antiparallel CdI₂-type ZnBr₂ bilayer along the AbC AcB → AbC BaC sliding path, sites labeled bottom to top, uppercase for anions and lowercase for cations
functional: r2SCAN+rVV10
remark: not checked against measurements; rough, as the fitted sliding curve is poor
shear domain wall energy (Frenkel-Kontorova model): 0.396 eV/nm
tensile domain wall energy (Frenkel-Kontorova model): 0.714 eV/nm
tensile soliton width (Frenkel-Kontorova model): 5.87 nm

WSSe bilayer undergoing AbA BcB → AbA CaC interlayer sliding, layers S-W-Se (lower) and Se-W-S (upper) counted from the bottom, at 2 GPa vertical pressure, sites listed from the bottom up, capitals for anions
functional: LDA
remark: not checked against measurements
shear domain wall energy (Frenkel-Kontorova model): 1.385 eV/nm
tensile domain wall energy (Frenkel-Kontorova model): 2.173 eV/nm
tensile soliton width (Frenkel-Kontorova model): 4.76 nm

parallel GaSe homobilayer undergoing a sliding-induced stacking transition from AbbA BccB to AbbA CaaC, strain: +2% biaxial, stacking order: bottom → top, anions: uppercase
functional: r2SCAN+rVV10
remark: not checked against measurements
shear domain wall energy (Frenkel-Kontorova model): 0.705 eV/nm
tensile domain wall energy (Frenkel-Kontorova model): 1.108 eV/nm
tensile soliton width (Frenkel-Kontorova model): 6.74 nm

bilayer of SnSSe (Se-Sn-S from the bottom) on SnSSe (S-Sn-Se from the bottom) sliding from AbC AcB to AbC BaC stacking, sites labeled bottom to top, uppercase for anions and lowercase for cations
functional: rev-vdW-DF2
remark: not checked against measurements; sensitive to the choice of valence shells
shear domain wall energy (Frenkel-Kontorova model): 0.761 eV/nm
tensile domain wall energy (Frenkel-Kontorova model): 1.236 eV/nm
tensile soliton width (Frenkel-Kontorova model): 5.29 nm